First-principles data

Q: What does PBE give for Sn2GeSi (P3m1) (+1.5% biaxial strain in the (0001) plane)?
A: The E(ε) − E(0) is 4.385 meV per atom and the mean in-plane stress σ∥ (positive = tensile) is 1.634 GPa.